Simulation summary

Calculations on Cd substituting for Mg (Cd_{Mg}) in MgRh₂Pt [P4/mmm, #123] (1 in 8) with vdW-DF2 (remark: doubtful: it includes the strain energy of another functional's geometry) yield a substitution energy of 1.84 eV. Calculations on Si substituting for As (Si_{As}) (site 1 of 2) in Sc₆P₂As₃Sb [P1̄, #2] (1 in 9) with SevenNet-0 (machine-learned potential) yield a substitution energy of 1.73 eV. With DFT (PBEsol), we obtain for In substituting for Ga (In_{Ga}) in MgGa₂SiN₄ [I4̄2m, #121] (1 in 10) a substitution energy of 1.41 eV. Calculations on P substituting for Sb (site 4 of 4) in In3AlSb4 [R3m] (1 in 16) with DFT-LDA (remark: doubtful: it includes the strain energy of another functional's geometry) yield a substitution energy of -0.03 eV. Calculations on Eu substituting for Sr (Eu_{Sr}) in SrCa₃Mg [Pm3̄m, #221] (1 in 6) with DFT (r2SCAN) (remark: doubtful: it includes the strain energy of another functional's geometry) yield a substitution energy of -0.19 eV. With DFT (PBEsol), we obtain for B substituting for C (next to 4 Si) in TiSi4C5 [Imm2] (1 in 25) a substitution energy of 2.08 eV. Calculations on Ag substituting for Cd (Ag_{Cd}) (site 1 of 2) in ordered Mg₀.₅Cd₀.₅Te [P1, #1] (1 in 8) with DFT (r2SCAN) yield a substitution energy of 1.79 eV. With MS-PBEl, we obtain for S substituting for Se (S_{Se}) (site 1 of 4) in Sc₂GeSe₄ [R3m, #160] (1 in 16) (remark: doubtful: it includes the strain energy of another functional's geometry) a substitution energy of 0.14 eV. Calculations on Gd substituting for Ti (Gd_{Ti}) in C54-TiSi₂ (1 in 12) with SevenNet-l3i5 (machine-learned potential) yield a substitution energy of 1.37 eV. With hybrid DFT (HSE06), we obtain for Hg substituting for Ga (Hg_{Ga}) (site 1 of 2) in monoclinic Ga₂S₃ [Cc, #9] (1 in 16) (remark: doubtful: it includes the strain energy of another functional's geometry) a substitution energy of 2.66 eV. With DFT (r2SCAN), we obtain for W substituting for Ta (W_{Ta}) in Ta₄CuGa [P4/mcc, #124] (1 in 16) a substitution energy of 0.60 eV. Calculations on Ag substituting for Ge (Ag_{Ge}) (site 2 of 2) in ScGe₂BiSe₅ [P3m1, #156] (1 in 8) with rVV10 yield a substitution energy of 0.28 eV. Calculations on Ni substituting for Co in HfCoSi [P4/nmm] (1 in 8) with DFT-LDA (remark: doubtful: it includes the strain energy of another functional's geometry) yield a substitution energy of 0.07 eV. With DFT (PBEsol), we obtain for Ge substituting for Mg (Ge_{Mg}) (site 1 of 2) in Mg₃V₂O₈ [Cmce, #64] (1 in 6) a substitution energy of 4.18 eV. With MACE-MPA-0 (machine-learned potential), we obtain for Bi substituting for Ge (5-fold site) in Fe2Ge3 [P-4c2] (1 in 24) a substitution energy of 1.82 eV. Calculations on Cl substituting for Se (Cl_{Se}) (site 2 of 5) in Ga₄Al₄Te₃Se₅ [P3m1, #156] (1 in 20) with r²SCAN+D4 (remark: doubtful: it includes the strain energy of another functional's geometry) yield a substitution energy of 0.76 eV. With DFT (PBEsol), we obtain for Ba substituting for Sr (Ba_{Sr}) (next to 4 Ag and 3 Ga) in Sr₂AgGa [Amm2, #38] (1 in 12) a substitution energy of 0.12 eV. Calculations on Nb substituting for Mg (Nb_{Mg}) in Mg₂SiO₄ [I4₁/amd, #141] (1 in 8) with PET-OMat-S (machine-learned potential) yield a substitution energy of 4.32 eV. Calculations on P substituting for Se (P_{Se}) (site 2 of 2) in Pb₈SSe₆Te [Cmmm, #65] (1 in 12) with rev-vdW-DF2 (remark: doubtful: it includes the strain energy of another functional's geometry) yield a substitution energy of 1.82 eV. Calculations on F substituting for Cl (F_{Cl}) in Cs₂NbClI₅ [I4mm, #107] (1 in 4) with r²SCAN+SOC (remark: doubtful: it includes the strain energy of another functional's geometry) yield a substitution energy of -1.96 eV. With vdW-DF-cx, we obtain for P substituting for Se (site 1 of 4) in TiSn2S2Se4 [Cm] (1 in 12) (remark: doubtful: it includes the strain energy of another functional's geometry) a substitution energy of 1.64 eV. Calculations on Lu substituting for Mg (Lu_{Mg}) in geikielite (MgTiO₃) [R3̄, #148] (1 in 8) with hybrid DFT (HSE06) yield a substitution energy of -0.83 eV. Calculations on Mg substituting for Ti (Mg_{Ti}) (6-fold site) in TiO [P6̄2m, #189] (1 in 18) with hybrid DFT (HSE06) yield a substitution energy of 1.19 eV. With DFT (r2SCAN), we obtain for Au substituting for Fe in Ba2FeWO6 [Fm-3m] (1 in 4) (remark: doubtful: the run may have ended in a false, metastable or unconverged electronic or spin state) a substitution energy of 4.59 eV. Calculations on F substituting for C (F_{C}) in HfZrCS [P6̄m2, #187] (1 in 8) with DFT (r2SCAN) yield a substitution energy of 0.24 eV. With PET-OMAD-S (machine-learned potential), we obtain for Sn substituting for Sb (next to 1 Al, 2 Ga and 1 In) in InGa4AlSb6 [P2] (1 in 24) a substitution energy of 0.68 eV. Calculations on Sn substituting for Zr (Sn_{Zr}) in ZrTa₂NbN₄ [P4mm, #99] (1 in 4) with r²SCAN+SOC yield a substitution energy of 6.49 eV. Calculations on F substituting for S (next to 2 Hf) in Sr2HfS4 [Pbam] (1 in 16) with SevenNet-0 (machine-learned potential) yield a substitution energy of -1.91 eV. Calculations on Pb substituting for Cu (site 1 of 2) in Cu3PSe4 [Pmn21] (1 in 12) with DFT (r2SCAN) yield a substitution energy of 0.79 eV. Calculations on Cl substituting for S (Cl_{S}) (site 1 of 3) in Pb₅SnS₃Se₃ [Pmm2, #25] (1 in 12) with r²SCAN+rVV10 (remark: doubtful) yield a substitution energy of -0.46 eV. Calculations on Si substituting for Al (Si_{Al}) (site 1 of 2) in RuNiCu₂Al₄ [Amm2, #38] (1 in 16) with DFT (PBEsol) yield a substitution energy of 0.42 eV. With BEEF-vdW, we obtain for Sb substituting for Ge (Sb_{Ge}) in A15 V₃Ge [Pm3̄n, #223] (1 in 8) a substitution energy of 0.55 eV.